Q: What does optB88-vdW//rev-vdW-DF2 give for CH2CNCH2 adsorbed on RhAl(110) exposing both Al and Rh atoms (remark: the same calculation in rev-vdW-DF2 missed its lab check)?
A: The formation energy (gas-phase references: CH4, NH3, H2) is 3.75 eV.

Task: estimate the LAK with a full core hole on r2SCAN geometries result for the O atom (of those within 4 Å) whose 1s level changes most at an O vacancy (charge +2) in amorphous mixed oxide of indium, gallium and zinc in the atomic proportions 1:2:1 (remark: such values missed their lab check; a learned potential made the glass; some sites include a lasting rearrangement of the glass).
Answer: normalized first moment of the O K-edge XAS over 528–548 eV (1 eV broadening, energy axis aligned to the experimental ZnO peak, highest of 16 sites) 538.96 eV, 1-standard-deviation spread in the center of gravity of the O K-edge absorption spectrum over 16 sites 0.25 eV, O K-edge onset shift relative to the same atom without the defect, averaged over 16 sites -0.14 eV, change in onset energy of an atom's O K-edge absorption on introducing the defect, lowest of 16 sites -0.89 eV, O K-edge absorption onset shift relative to the same atom without the defect, maximum over 16 sites 0.51 eV and spread (1 s.d.) of the X-ray absorption onset shift at the oxygen K edge among 16 sites 0.37 eV

Task: estimate the r2SCAN+rVV10 result for an unsupported (110) nanosheet of 10 cation layers taken from cubic rock-salt MgO (Fm-3m) (2×2 cell, with 1 × (O replaced by 2 F) on each face per 50 Å² cell) (remark: the same calculation in HSE06 missed its lab check; the k-mesh can miss a band edge).
Answer: bulk-referenced ionization potential (average of the two surfaces) 6.78 eV

Q: What does rev-vdW-DF2 give for P in place of one Nb atom 2.2 Å below the Nb(110) surface (remark: this method missed its lab check on pure metals)?
A: The substitutional incorporation energy (P source: gaseous PH3 minus 3/2 H2, Nb sink: crystalline Nb) is -1.04 eV and the E_segr from a like site at 4.6 Å depth to this site (negative if exothermic) is 0.49 eV.